MgSnP2 (Pna21) / r2SCAN / density 3.40 g/cm³ / energy above competing phases -7 meV/atom / cohesive energy 3.35 eV/atom
Li2SbF5 (Cm) / r2SCAN / volume 13.8 Å³ per atom
AlPaS4 (I41/amd) / r2SCAN / volume 23.8 Å³ per atom
La2InAsN2 (P63mc) / HSE06 / energy of formation -1.04 eV per atom